Within r²SCAN, ThIr3B2 in P6/mmm is found to have an elastic stiffness constant C11 of 503 GPa, an elastic stiffness constant C12 of 139 GPa, an elastic stiffness constant C13 of 196 GPa, an elastic stiffness constant C33 of 364 GPa and an elastic stiffness constant C44 of 122 GPa.
Within r²SCAN, AlGaRh₂ in P4/mmm, no. 123 is found to have a Vzz(Al) of 0.31 ×10²¹ V/m², an asymmetry parameter of the electric field gradient at Al of 0.00, an absolute value of the nuclear quadrupole coupling constant of aluminum of 1.11 MHz and a highest ν_NQR(Al) of 0.333 MHz.
U₂MgRb₂S₆ in C2/m, no. 12 was studied in r2SCAN+rVV10, where its DOS at the Fermi level equals 0.20 per eV per atom.
U₃Tl₃LiS₈ in R-3m, no. 166 was studied in r2SCAN+rVV10, where its me* (∥ ab) equals 3.0 m₀.
Within r2SCAN+rVV10, Zr₆Rb₄CCl₁₈ in C2/m, no. 12 is found to have a hole eff. mass (7° from c) of 9.2 m₀, a mh at 7° to the (100) plane normal of 24 m₀ and a hole effective mass along b of 39 m₀.
Within r²SCAN, Pd₃NiTiZr₂As₄ in Pm, no. 6 is found to have a n(Zr 4d) per atom summed over filled states of 3.1, a band center ε_4d − EF of occupied Zr states of -2.97 eV, a n(Ti 3d) per atom summed over filled states of 2.9, a band center ε_3d − EF of occupied Ti states of -2.19 eV, a n(Ni 3d) per atom summed over filled states of 8.9 and a band center ε_3d − EF of occupied Ni states of -2.08 eV.
Within r²SCAN, Rh2Pd2Pt in Cmcm is found to have a mean Rh Bader volume of 13.6 Å3, a mean Pd Bader volume of 14.7 Å3 and a mean Pt Bader volume of 16.1 Å3.
BaN₂Br₂ in P-3m1, no. 164 was studied in r2SCAN+rVV10, where its absolute value of the nuclear quadrupole coupling constant of nitrogen equals 5.30 MHz, its highest ν_NQR(N) equals 3.97 MHz, its Vzz(Br) equals -3.75 ×10²¹ V/m², its asymmetry parameter of the electric field gradient at Br equals 0.00, its absolute value of the nuclear quadrupole coupling constant of bromine equals 28.0 MHz and its highest ν_NQR(Br) equals 14.0 MHz.
Sn₂AgPtBa in P4/nmm, no. 129 was studied in r²SCAN, where its ρ × λ (worst axis) equals 25.0 ×10⁻¹⁶ Ω m².
Sr4MnFe3O12 in Im-3m was studied in r2SCAN+U (remark: metallic, and in good metals electrons carry most of the heat), where its bulk modulus divided by modulus of rigidity equals 1.55, its P-wave velocity VP equals 7.29 km/s, its transverse wave speed cT equals 4.29 km/s, its average sound speed v_avg equals 4.76 km/s, its Debye temperature θD equals 630 K and its κ_min equals 1.7 W/(m K).
Within r2SCAN+rVV10, InGeF₃ in P2₁, no. 4 is found to have an electron mass parallel to the b-axis of 0.32 m₀, an electron eff. mass (18° off the (100) normal) of 0.59 m₀ and an effective mass of electrons at an angle of 18° to the crystallographic c axis of 1.1 m₀.
Within r²SCAN, Zr8C3ON4 in R-3m is found to have a plasma frequency of 5.19 eV, an RMS Fermi velocity of 7.02 ×10⁵ m/s, a resistivity–mean free path product (ρλ) of 13.6 ×10⁻¹⁶ Ω m², a lowest free-carrier plasma energy of 4.97 eV, a largest principal plasma frequency of 5.61 eV and a ρλ along the most favorable axis of 11.7 ×10⁻¹⁶ Ω m².
Ga₂ZnCu₄Ti in P4/mmm, no. 123 was studied in r²SCAN, where its λ at the reflectance dip equals 390 nm and its reflectance R(λ_dip) equals 52 %.
AlIn₂Pd₃Zr₃ in Amm2, no. 38 was studied in r²SCAN, where its mean Bader charge on zirconium atoms equals 1.60 e, its mean Bader charge on palladium atoms equals -1.89 e, its mean Bader charge on indium atoms equals -0.19 e and its mean Bader charge on aluminum atoms equals 1.24 e.
Within r²SCAN, Al₃Cu₂FeZr₂Hf in Amm2, no. 38 is found to have an absolute value of the nuclear quadrupole coupling constant of zirconium of 20.9 MHz, a highest ν_NQR(Zr) of 6.26 MHz, a Vzz(Fe) of 0.47 ×10²¹ V/m², an asymmetry parameter of the electric field gradient at Fe of 0.54, a Vzz(Cu) of -4.45 ×10²¹ V/m² and an asymmetry parameter of the electric field gradient at Cu of 0.30.
Within r²SCAN, Zn₅Zr₄La in P4/mmm, no. 123 is found to have a net magnetization of 0.010 T and a spin polarization at EF of 2 %.